Calculated properties

crystal; space group; case; functional; remark; result
gaseous C2F4; -; name: tetrafluoroethylene; PBE0-D3(BJ)//ωB97X-D3(BJ); "this method's mean absolute error is over its lab check's limit; the ion is at best metastable"; adiabatic electron affinity -0.05 eV
amorphous Ga2O3 (a-Ga2O3); -; "O atom (of those within 4 Å) whose 1s level changes most at an O vacancy holding one H (charge -1; with two electrons trapped on metals)"; LAK ΔSCF on r2SCAN geometries; "not checked against measurements; a learned potential made the glass; some sites include a lasting rearrangement of the glass; most sites are probably less stable than at charge +1"; scatter (1σ) of the core-level O 1s binding-energy shift (over 12 sites) 0.58 eV
amorphous In-Zn oxide (In:Zn = 5:1); -; 102 O atoms, defect-free, quenched sample 2; r2SCAN with semicore states; "such values missed their lab check; a learned potential made the glass"; "mean size of the quadrupole coupling C_Q of ¹⁷O (over all) 2.98 MHz; mean size of the quadrupole coupling C_Q of ¹⁷O (over the 30 bonded to 3 metals) 4.47 MHz; mean size of the quadrupole coupling C_Q of ¹⁷O (over the 71 bonded to 4 metals) 2.39 MHz"
Ti(NEtMe)4 adsorbed on bare C54-TiSi2(001); -; undissociated, 0.64 molecules/nm²; r2SCAN+rVV10; "partly dissociated, with a bond stretched by over 18%; the thin slab distorts; the surface is metastable, as it has a lower form; at best metastable, as a reacted form is lower in r2SCAN+rVV10; a bond of the surface opens"; "deformation energy of the surface 0.82 eV; deformation energy of the adsorbate 3.50 eV; interaction energy of the deformed adsorbate and surface -6.46 eV; nonlocal dispersion term of the adsorption energy -1.22 eV"
NbAu2; P6/mmm; (10-11) top surface, current in that plane and perpendicular to [-12-10], single crystal with fully diffuse surfaces; PBEsol + a Boltzmann size-effect model; "not checked against measurements; its bulk resistivity comes from a calculation that missed its lab check; the phonons aren't converged; the lattice has imaginary phonons at 295 K in one or more functionals"; "square-wire resistivity at 295 K (5 nm wide) 70.8 μΩ cm; square-wire resistivity at 295 K (10 nm wide) 44.4 μΩ cm; square-wire resistivity at 295 K (20 nm wide) 31.3 μΩ cm"
amorphous InGaZnO_x (In/Ga/Zn molar ratio 1/1/4); -; "10 non-hydroxyl O atoms (those within 4 Å of the defect) at interstitial H (charge -1; as a hydroxyl; nearest metals Zn at 2.4 Å, Zn at 2.6 Å, Zn at 2.6 Å, Ga at 2.7 Å and In at 2.7 Å)"; r²SCAN; "not checked against measurements; a learned potential made the glass; the structure isn't a minimum in HSE06; it may ionize in a larger cell; metals trap two of the electrons, and in HSE06 such forms are almost never as stable as charge +1; without the cell's charged background, about 0.2 eV higher per unit of positive charge"; mean initial-state O 1s binding-energy shift (relative to the same atoms without the defect) -0.10 eV
wurtzite gallium nitride; P6_3mc, no. 186; S_N-Vac_N complex, lowest-energy structure on the migration pathway; r²SCAN; "the pair may not be bound; a rival form or path lies close; not checked against measurements"; "relaxation volume (charge +2, Fermi level at the valence band top) 12.6 Å³; relaxation volume (charge +2, Fermi level at the conduction band bottom) 24.0 Å³"
cubic yttrium oxide; -; Ti_Y center, 8a site, CN = 6 (O), d_avg = 2.28 Å; r²SCAN; may be far off, from a poor partition; "Bader charge of the Ti atom (defect charge +1) 2.36 e; Bader charge of the Ti atom (defect charge 0) 2.03 e; Bader charge of the Ti atom (defect charge -1) 1.62 e"
freestanding anatase (I41/amd) TiO2 (001) slab with 5 cation layers; -; clean surface; r2SCAN+rVV10; "not checked against measurements; the k-mesh can miss a band edge"; electron affinity (from the bulk band edge, mean of both faces) 4.68 eV
acid ionization of [Hf(C2H3O2)(OH)3(H2O)3] to [Hf(C2H3O2)(OH)4(H2O)]⁻ and H⁺ with loss of H2O in aqueous solution; -; ligand, in any protonation state: acetate; PBE0-D3(BJ)/SMD//B3LYP-D4 with 12 explicit outer waters; "the same calculation in ωB97M-V/SMD missed its lab check; the method's mean absolute error on like measurements is 2.2 log units"; pKa at 25 °C 3.6
gaseous SiMe3(nPr); -; name: trimethyl(propyl)silane; ωB97X-D3(BJ); -; "Si-C distance (center to ligand) 1.879 Å; smallest C-Si-C angle 109 degrees; largest C-Si-C angle 110 degrees"
ZB Al0.75Sc0.25N containing 8.33% boron (cation basis); -; no applied stress, one SQS realization with cell contents Al32Sc12B4N48; r2SCAN+rVV10; not checked against measurements; lattice constant a 4.449 Å
the reaction Ru(dmbd)(CO)3* + O* → Ru(dmbd)(CO)2* + CO2* on Ru(0001) precovered with 5.0 O per nm²; -; 1.59 nm² cell, dmbd: 2,3-dimethylbutadiene; r2SCAN+rVV10//rev-vdW-DF2; "the same calculation in rev-vdW-DF2 missed its lab check on clean surfaces' barriers; only an estimate, as no saddle converged"; activation barrier from the separately adsorbed reactants 2.06 eV
isolated sodium adatom on an unsupported 2H-MoTe2 monolayer; -; -; rev-vdW-DF2; such values missed their lab check; "transition level above valence band (+1/0) 0.82 eV; transition level below conduction band (+1/0) 0.29 eV; transition level relative to the vacuum level (+1/0) -4.26 eV"
the gas-phase oxidative addition RhCl(PF3) + CH3CH2I → Rh(C2H5)ClI(PF3); -; -; transition-state theory with Eckart tunneling on r2SCAN-D4//ωB97X-D3(BJ); "the same calculation in ωB97M-V missed its lab check on rates; needs a change of spin, so may be far slower; overstated, as the saddle lies below the reactants; may be far slower at low pressure; backside and radical paths weren't searched"; "log10 of the rate constant in cm³ molecule⁻¹ s⁻¹ (100 °C, singlet path, high-pressure limit) -9.6; log10 of the rate constant in cm³ molecule⁻¹ s⁻¹ (200 °C, singlet path, high-pressure limit) -9.6; log10 of the rate constant in cm³ molecule⁻¹ s⁻¹ (300 °C, singlet path, high-pressure limit) -9.6; log10 of the rate constant in cm³ molecule⁻¹ s⁻¹ (400 °C, singlet path, high-pressure limit) -9.9"
β-silicon nitride; -; Be_i center, lowest-energy structure on the migration pathway; r²SCAN; "a rival form or path lies close; not checked against measurements"; "relaxation volume (charge +2, Fermi level at the valence band top) 5.2 Å³; relaxation volume (charge +2, Fermi level at the conduction band bottom) 9.8 Å³"
bare Cu(111); -; reaction phenol → C6H5O* + H* (by C-H scission), 0.88 nm² cell; rev-vdW-DF2//r2SCAN+rVV10; r2SCAN+rVV10 missed its lab check on barriers; "activation barrier (from the adsorbed state) 1.51 eV; transition-state energy (relative to the separated reactants) 0.85 eV"
F on O's site in amorphous InGaZnO4 of low density (5.53 g/cm³); -; at an O site originally bonded to Zn at 1.82 Å, Ga at 1.90 Å, In at 2.21 Å, In at 2.49 Å, Fermi level at the conduction band minimum, against ½F2 and ½O2; HSE06 (relaxed in HSE06); "a learned potential made the glass; not checked against measurements; one site in one model; includes a lasting rearrangement of the glass"; formation energy (charge -1) 0.78 eV
reaction H2O + In(OH)2(NH2)(H2O) → NH3 + In(OH)3(H2O) in aqueous solution; -; 1 M in pure H2O, no dissociation, no explicit solvent waters; LC-ωPBE-D3(BJ)/SMD//B3LYP-D4; checked against only a few measurements; Gibbs energy of reaction at 25 °C 38.6 kJ/mol
amorphous InGaZnO_x (In/Ga/Zn molar ratio 2/2/1); -; "In atom (with a share of the trapped electrons; neighbours O at 2.20, 2.21, 2.24 and 2.25 Å; nearest metal In at 2.85 Å; 3.6 Å from the defect) at interstitial H (charge -1; as a hydroxyl; nearest metals Ga at 2.4 Å, In at 2.6 Å, In at 2.6 Å, In at 2.6 Å and In at 2.9 Å)"; r²SCAN; "a learned potential made the glass; it may ionize in a larger cell; metals trap two of the electrons, and in HSE06 such forms are almost never as stable as charge +1"; gain of s electrons in the atom's sphere (relative to the same atom without the defect) 0.11
(101) surface of α-cristobalite SiO2 with a single-silanol density of 4.9 nm⁻²; -; etch step (*O)3Si(OCH3) + HF(g) + H2O(g) → (*O)2SiF(OCH3) + *OH + H2O(g) (HF breaking the Si-O back bond, with H2O as the proton's relay), 1.63 nm² supercell; RPBE//r2SCAN+rVV10; "not checked against measurements; the product is barely a minimum"; reaction energy (from the separated reactants to the adsorbed products, before desorption) 0.71 eV
gas-phase reaction Mo(iPrCp)2H2 → Mo(iPrCp)2H + H; -; -; PBE0-D3(BJ); not checked against measurements; "bond dissociation enthalpy at 298 K 269.2 kJ/mol; reaction entropy at 298 K and 1 bar 124 J/(mol K)"
dissociation of adsorbed MoOBr2 into MoBr2* and O* on Si-terminated Mo5Si3(110); -; -; rev-vdW-DF2; "this method missed its lab check; the saddle has no imaginary mode on a rigid slab; the barrier may be too low, as DFT didn't follow the whole path"; activation barrier from the adsorbed reactant 0.19 eV
protolytic ligand substitution of MoCl4(g) with (CH3)3CNH2(g) that produces Mo((CH3)3CNH)Cl3(g) and releases HCl(g); -; -; PW6B95-D3(BJ)//ωB97X-D3(BJ); the same calculation in ωB97M-V missed its lab check on activation energies; activation enthalpy at 298 K (from separated reactants, triplet path) 32.3 kJ/mol